DFT results

## GeO2/Ge(001) stack, Ge dangling bond (backed by three Ge) (charge -1; 1.1 Å into the Ge from the interface; nearest its centre are Ge at 0.0 Å, Ge at 2.5 Å and Ge at 2.6 Å) in a stack
PBEsol on HSE06 geometries results
remark: atoms' shifts narrowly missed their lab check; one small model of the interface
defect-induced initial-state Ge 2p binding-energy shift for one atom 4.2 Å from the defect center (higher-valued of 2 site types at that distance): -0.14 eV
defect-induced initial-state O 1s CLS of a single atom at 4.2 Å from the centre of the defect: -0.18 eV

## non-crystalline In-Ga oxide of metal composition In:Ga = 1:2, Ga atom (bonded to 4 O; 3.63 Å from the defect) at an O vacancy (charge 0; the missing O was bonded to 1 In and 2 Ga; nearest metals In at 1.7 Å, Ga at 1.8 Å, Ga at 2.8 Å, Ga at 3.1 Å and In at 3.3 Å)
HSE06 on r²SCAN geometries results
remark: such values missed their lab check; a learned potential made the glass; includes a lasting rearrangement of the glass
quadrupole interaction constant C_Q of the ⁷¹Ga nucleus: 18.8 MHz